Simulation summary

r2SCAN+rVV10 run on K3 Pa1 Te6 Zr2 (space group C2/m, monoclinic) finished: states at Fermi level with spin-orbit coupling = 0.15 per eV per atom